When LiCrS2 in P-3m1 (face: (0 0 1)) is calculated with r2SCAN+rVV10, with faces that PET-OMat relaxed and DFT didn't, the E_f of a 5 nm particle (ML-relaxed slabs, no DFT relaxation) is -1.234 eV per atom.